At the r2SCAN level, NbZn3Ga3 intermetallic (space group R-3m) shows a formation energy per atom of -0.20 eV per atom.
At the r2SCAN+U level, AgMn(SO4)2 (space group C2/m) shows a calculated bandgap of 0.00 eV.
At the r2SCAN+U level, K2NiF4-type CoK2F4 (space group I4/mmm) shows a volume per atom of 15.4 Å³ per atom.
At the r2SCAN+rVV10 level, K2NbO3F (space group I4mm) shows a ρ of 3.74 g/cc, a signed distance to the hull of all other phases (positive above) of 4 meV atom⁻¹ and a cohesive energy of 5.45 eV per atom.
At the r2SCAN level, Th2Ru3Os2B4 (space group Fmmm) shows a net magnetization of 0.00 Bohr magnetons per atom.
At the r2SCAN+U level, nickel oxide (Ni19O21) (space group C2/m) shows a ρ of 6.40 g/cc, a signed distance to the hull of all other phases (positive above) of 64 meV atom⁻¹ and a N(EF) of 0.16 per eV per atom.
According to r2SCAN, BaCeO3 (space group Pm-3m) has a K0 of 122 GPa.
According to r2SCAN, yttrium protactinium oxide (YPaO4) (space group R-3m) has a signed distance to the hull of all other phases (positive above) of 5 meV atom⁻¹.
At the r2SCAN level, lead gold fluoride (PbAuF8) (space group P1) shows a formation energy per atom of -1.51 eV per atom.
According to r2SCAN+rVV10, MgH2F4 (space group C2/m) has a net magnetization of 0.00 Bohr magnetons per atom.
At the r2SCAN level, ZnEu2H4I2 (space group C2) shows a calculated bandgap of 0.92 eV.
According to PBE, magnesium zirconium sulfide (MgZrS2) (space group P6_3/mmc) has a volume per atom of 17.8 Å³ per atom.